* Ti3N [R-3c]: r²SCAN resistivity ρa at room temperature 110 μΩ cm, ρc(300 K) 54 μΩ cm
* Sc5AsS4 [Immm]: r²SCAN resistivity ρa at room temperature 30 μΩ cm, ρb(300 K) 33 μΩ cm, ρc(300 K) 33 μΩ cm
* Ag5Ba [P6/mmm]: r²SCAN resistivity ρa at room temperature 36 μΩ cm, ρc(300 K) 12 μΩ cm
* Pd2Nb [Immm]: r²SCAN resistivity ρa at room temperature 10 μΩ cm, ρb(300 K) 11 μΩ cm, ρc(300 K) 21 μΩ cm
* RhLaBN [P4/nmm]: r²SCAN resistivity ρa at room temperature 17 μΩ cm, ρc(300 K) 19 μΩ cm
* Zr2CN [R-3m]: r²SCAN resistivity ρa at room temperature 12 μΩ cm, ρc(300 K) 13 μΩ cm
* TlPdSm [P-62m]: r²SCAN resistivity ρa at room temperature 77 μΩ cm, ρc(300 K) 32 μΩ cm
* Pd3B [Pnma]: r²SCAN resistivity ρa at room temperature 23 μΩ cm, ρb(300 K) 13 μΩ cm, ρc(300 K) 12 μΩ cm; vs measured: resistivity = 10 μΩ cm (293 K)
* Ti3Si2 [P4/mbm]: r²SCAN resistivity ρa at room temperature 40 μΩ cm, ρc(300 K) 21 μΩ cm
* Ga3CuEu [I4mm]: PBEsol resistivity ρa at room temperature 19 μΩ cm, ρc(300 K) 18 μΩ cm
* CuIrBa2 [R3m]: PBEsol+SOC resistivity ρa at room temperature 44 μΩ cm, ρc(300 K) 18 μΩ cm
* Zr5C3N2 [R-3m]: r²SCAN resistivity ρa at room temperature 12 μΩ cm, ρc(300 K) 19 μΩ cm